Calculated properties

## hydroxylated monoclinic HfO2(001), with 7.6 bridging OH per nm², then modified (OH replaced by Br: 0.9 per nm²), recoil ejection of Br from the surface, PKA: outermost Br with 1 Br–Hf bond to the surface, direction: outward normal, cell: 1.06 nm², temperature: 0 K
RPBE on r2SCAN geometries results
remark: not checked against measurements
ΔE for removal of neutral Br to infinity (all atoms frozen): 4.61 eV

## GaAs, copper–nitrogen complex (Cu_Ga–N_As), lowest-energy structure taken separately for each charge
DFT-HSE06 results
remark: the spin is unsure; a charge isn't stable at this strain
charge transition level ε(0/-1) relative to the VBM at +2% biaxial strain in the (001) plane, most favorable defect orientation: -0.054 eV

## interstitially incorporated La in amorphous Ta₃N₅, q = +3 e, averaged over the simulation cells
DFT-r2SCAN results
remark: not checked against measurements; a learned potential made the glass; a lower path may be missing
diffusion barrier for 10 Å of travel starting at the global-minimum site: 6.52 eV

## HfZrO4 in Cmmm, Na on Hf's site
DFT-r2SCAN results
remark: this charge state isn't settled
shortest Na–O bond length, q = +1: 2.12 Å
Δr(Na) from the lattice site, q = +1: 0.27 Å

## cubic SrTiO₃ (Pm-3m) with a 6.25% Mo fraction on the Ti sublattice (1.0×10²¹ cm⁻³), periodic array of neutral dopants, at the undoped r2SCAN lattice, site symmetry m-3m, no spin-orbit coupling
DFT-r2SCAN results
remark: not checked against measurements; another form is close in energy, and other methods may prefer it; its carriers are neither clearly free nor bound
net magnetisation per impurity atom: 2 μ_B
μ(Mo): 1.14 μ_B
magnetization on the sites adjacent to Mo: 0.01 μ_B

## TiAl₃ in I4/mmm, #139, vacancy-mediated migration of cadmium, substituting for Al, as a complex with a vacant Al site
DFT-r2SCAN results
remark: not checked against measurements; the host rearranges differently round the pair and the lone vacancy; in the lowest pair an atom of Ti has filled the Al vacancy and left its own site empty
impurity–vacancy binding energy (positive if attractive): 0.24 eV

## the reaction WO2Cl2* → WOCl2* + O* on Si-terminated tetragonal WSi2(112) precovered with 12.1 O per nm², 1.24 nm² cell
harmonic transition-state theory on rev-vdW-DF2 results
remark: this method missed its lab check on clean surfaces' barriers; the surface itself rearranges; the layer rearranges into a higher form than its reference, and a lower one may exist; an adsorbed state may be short-lived; it may split as it lands; the barrier may be far too high, as the path may not begin at the reactant's lowest pose; may include a further rebuilding of the surface; only an estimate, as no saddle converged; may be too fast, as any rise to the separated fragments isn't counted
log10(k1/s⁻¹), forward step, T = 200 °C: 9.1
log10(k1/s⁻¹), forward step, T = 300 °C: 9.7
log10(k1/s⁻¹), forward step, T = 400 °C: 10.1

## amorphous gallium-zinc oxide (5:1 Ga:Zn), O atom (bonded to 2 Ga at 1.83 to 1.84 Å), pristine, quenched model 3
LAK on r2SCAN geometries results
remark: such values missed their lab check; a learned potential made the glass
C_Q(¹⁷O): 4.09 MHz

## gas-phase ion-pair formation e⁻ + GeH3(hmds) → GeH2(hmds)⁺ + H⁻ + e⁻, hmds: bis(trimethylsilyl)amido
B2GP-PLYP-D3(BJ)//ωB97X-D3(BJ) results
remark: not checked against measurements
thermodynamic threshold energy at 0 K: 9.06 eV

## lone O adatom on bare wurtzite ZnO(101̄0)
HSE06//r2SCAN+rVV10 results
remark: the same calculation in r2SCAN+rVV10 missed its lab check on barriers; assumes that the spin changes freely along the path
surface migration energy by the hopping mechanism, easiest direction: 0.775 eV
surface migration energy by the hopping mechanism, second easiest direction: 1.110 eV

## amorphous gallium-zinc oxide (1:2 Ga:Zn), Zn atom (bonded to 4 O; 3.45 Å from the defect) at an O vacancy holding one H (charge +1; as H on metal; the missing O was bonded to 1 Ga and 3 Zn; nearest metals Ga at 1.8 Å, Zn at 2.3 Å, Zn at 2.4 Å, Zn at 2.5 Å and Zn at 3.6 Å)
HSE06 on r2SCAN geometries results
remark: such values missed their lab check; a learned potential made the glass
⁶⁷Zn quadrupole coupling constant (C_Q): 3.7 MHz

## gaseous AsH2Ph, name: phenylarsine
G0W0@ωB97X-D3(BJ)//ωB97X-D3(BJ) results
binding energy of occupied level 7, counted from the highest, with levels of like energy grouped: 13.7 eV
binding energy of occupied level 8, counted from the highest, with levels of like energy grouped: 14.6 eV
binding energy of occupied level 9, counted from the highest, with levels of like energy grouped: 15.4 eV
binding energy of occupied level 10, counted from the highest, with levels of like energy grouped: 17.1 eV
binding energy of occupied level 11, counted from the highest, with levels of like energy grouped: 19.0 eV
binding energy of occupied level 12, counted from the highest, with levels of like energy grouped: 19.8 eV

## TiN in Fm3̄m, #225, vacancy-mediated migration of iridium, N sublattice, paired with V_N, rich limits at the elemental references or the onset of spontaneous vacancy formation, other compounds not considered
optB86b-vdW on r2SCAN geometries results
remark: the same calculation in r2SCAN missed its lab check; diffusion in real samples may be far faster
diffusion activation energy at the equilibrium vacancy concentration under Ti-rich conditions: 3.11 eV
diffusion activation energy at the equilibrium vacancy concentration under N-rich conditions: 5.62 eV

## Cu at the Σ3 (112)[11̄0] symmetric tilt grain boundary of bcc Ta, site of lowest segregation energy, one solute atom per 0.80 nm²
DFT-r2SCAN results
r_min(Cu–Ta) measured from the solute: 2.75 Å
q_Bader of the Cu solute: -0.81 e
Voronoi atomic volume of segregated Cu: 17.5 Å³

## a-InGaZnO (In:Ga:Zn = 3:1:1), O atom (neighbours Ga at 1.88 Å (which has 5 O), Ga at 2.00 Å (5 O), In at 2.17 Å (6 O)), pristine, quenched model 5
r2SCAN ΔSCF results
remark: not checked against measurements; a learned potential made the glass
O 1s core-level binding energy shift relative to the O average in the defect-free film: -0.03 eV

## an O vacancy with added 2 H near the interface of amorphous HfO2 on amorphous SiO2, 1.2 Å into the amorphous HfO2 from interface 1
DFT-r2SCAN results
remark: one site in one model; a nearby site is lower; a lower state of another sort isn't counted; a lower structure may be missing; not checked against measurements
total binding energy with respect to 2 isolated H atoms (positive = stable), with the charge state held at +2: 5.14 eV
binding energy against dissociation into 2 free H atoms (positive = bound), at EF = EV + Eg/2 of amorphous HfO₂: 5.14 eV